## KOsCl2F6 [Pmmn]
r²SCAN+rVV10 results
formation energy: -1.90 eV per atom

## Ba2SrBi2 [Cmc21]
r²SCAN+rVV10 results
formation energy: -1.12 eV per atom

## V3Fe [P4/mmm]
r2SCAN meta-GGA results
formation energy: -0.09 eV per atom

## Cu2NiF6 [C2/m]
r²SCAN+U results
formation energy: -1.96 eV per atom

## MgZrCdTl [Pmmm]
r2SCAN meta-GGA results
formation energy: -0.18 eV per atom

## MgCrSi4O10 [P4/ncc]
r²SCAN+U results
formation energy: -2.94 eV per atom

## C10H5F4MnO2 [P-1]
r²SCAN+rVV10 results
formation energy: -0.48 eV per atom

## ScTi2GaN [P4/mmm]
r2SCAN meta-GGA results
formation energy: -1.11 eV per atom

## La2RhB10 [Pbam]
r2SCAN meta-GGA results
formation energy: -0.66 eV per atom

## Ba2F5 [Ibam]
r2SCAN meta-GGA results
formation energy: -3.57 eV per atom

## PdPt2In2 [C2/c]
r2SCAN meta-GGA results
formation energy: -0.49 eV per atom

## Ta2NbRh3 [P4/mmm]
r2SCAN meta-GGA results
formation energy: -0.49 eV per atom

## Hf2Co [C2/m]
r2SCAN meta-GGA results
formation energy: -0.19 eV per atom

## VFeRu2 [Fm-3m]
r2SCAN meta-GGA results
formation energy: -0.22 eV per atom

## Sr3Ce2UP6 [C2/m]
r²SCAN+rVV10 results
formation energy: -1.46 eV per atom

## MgTiPt2Bi2 [I-42d]
r2SCAN meta-GGA results
formation energy: -0.64 eV per atom

## Ca5Ni4 [C2/m]
r2SCAN meta-GGA results
formation energy: -0.03 eV per atom

## Rb2AgMg2F7 [I4/mmm]
r2SCAN meta-GGA results
formation energy: -3.11 eV per atom

## Na2CeTiSe4 [P2/m]
r2SCAN meta-GGA results
formation energy: -1.63 eV per atom

## K2Co(SeO4)2·2H2O [P-1]
r²SCAN+U results
formation energy: -1.29 eV per atom

## Rb4NpPu3O12 [Immm]
r2SCAN meta-GGA results
formation energy: -2.83 eV per atom

## Fe2NiPd6 [Fmmm]
r2SCAN meta-GGA results
formation energy: -0.16 eV per atom

## Na2PbCeSe4 [P2/m]
r²SCAN+rVV10 results
formation energy: -1.40 eV per atom

## Ag2Cr3TaS8 [P1]
r2SCAN meta-GGA results
formation energy: -0.88 eV per atom